Computed values

[rev-vdW-DF2] atomic O adsorbate on the RuAl (110) facet terminated by both Al and Ru, 4 O* per cell, areal density 5.3 nm⁻², weakest-binding O at its minimum-energy site, other O* staying adsorbed: vibrational frequency of O in the fixed host (lowest of three modes) = 271 cm⁻¹, vibrational frequency of O in the fixed host (middle of three modes) = 478 cm⁻¹, vibrational frequency of O in the fixed host (highest of three modes) = 524 cm⁻¹